DFT results

r2SCAN+SOC run on HfZr4TiN6 (space group P3m1), neutral N vacancy (site 6 of 6), 36-atom cell finished: mean density of states in a window of roughly ±0.4 eV centred on E_F = 0.347 states/eV per atom
HISS run on Al₂CuAu₆ (space group Fmmm), Ge replacing Al, 1 in 6 finished: mean density of states in a window of roughly ±0.4 eV centred on E_F = 0.246 states/eV per atom
DFT (r2SCAN) run on Pt₄Sr₂Si₃ (space group C2) finished: mean density of states in a window of roughly ±0.4 eV centred on E_F = 0.516 states/eV per atom
HSE06+D3(BJ) run on ordered Mo₀.₅W₀.₅Te₂ (space group Pmn2₁) finished: mean density of states in a window of roughly ±0.4 eV centred on E_F = 0.206 states/eV per atom
r2SCAN+rVV10 run on Co2Ni3Cu (space group P-3m1) finished: mean density of states in a window of roughly ±0.4 eV centred on E_F = 0.942 states/eV per atom, near-E_F spin polarization = -69.85 %, largest on-site spin moment = 1.980 Bohr magnetons
DFT (PBEsol) run on Ru2Co2PtAl5 (space group P4mm), neutral Co vacancy (14-fold site), 40-atom cell finished: mean density of states in a window of roughly ±0.4 eV centred on E_F = 0.512 states/eV per atom, near-E_F spin polarization = -0.05 %
DFT (r2SCAN) run on AgBa₂ (space group P31m), neutral missing Ba atom (11-fold site), 27-atom cell finished: mean density of states in a window of roughly ±0.4 eV centred on E_F = 1.022 states/eV per atom
WC run on Fe3CoSn4 (space group Im-3m) (remark: not the ground state) finished: mean density of states in a window of roughly ±0.4 eV centred on E_F = 0.899 states/eV per atom, near-E_F spin polarization = 11.48 %, largest on-site spin moment = 0.536 Bohr magnetons, magnetocrystalline anisotropy K per atom (K > 0 for an easy axis) = 0.000 meV atom⁻¹, E_MCA/V (easy axis positive) = 0.000 MJ/m³, orbital contribution to the magnetic moment of the most magnetic element = 0.016 Bohr magnetons
AM05 run on Hf₂Ta₂C₃ (space group C2/m) finished: mean density of states in a window of roughly ±0.4 eV centred on E_F = 0.286 states/eV per atom
r2SCAN+D3(BJ)-ATM+SOC run on AuMgCa₄ (space group F4̄3m), In replacing Mg, 1 in 4 finished: mean density of states in a window of roughly ±0.4 eV centred on E_F = 0.803 states/eV per atom
DFT (r2SCAN) run on Sc2NbZn (space group P4/mmm), neutral Sc-on-Zn antisite, 32-atom cell finished: mean density of states in a window of roughly ±0.4 eV centred on E_F = 0.952 states/eV per atom
r2SCAN+SOC run on κ-Mo₄Zr₉O₃ finished: mean density of states in a window of roughly ±0.4 eV centred on E_F = 0.642 states/eV per atom
DFT (r2SCAN) run on VB (space group P2₁/m) finished: mean density of states in a window of roughly ±0.4 eV centred on E_F = 0.306 states/eV per atom
rSCAN run on ordered ZrIn₀.₅Al₀.₅ (space group P4/mmm) finished: mean density of states in a window of roughly ±0.4 eV centred on E_F = 0.601 states/eV per atom
r2SCAN+rVV10 run on AlFeGe (space group P4₂/mmc), Ga replacing Al, 12.5% Ga finished: mean density of states in a window of roughly ±0.4 eV centred on E_F = 0.600 states/eV per atom
DFT (PBEsol) run on corundum-type Ti₂O₃, Sc replacing Ti, 1 in 16 finished: mean density of states in a window of roughly ±0.4 eV centred on E_F = 0.525 states/eV per atom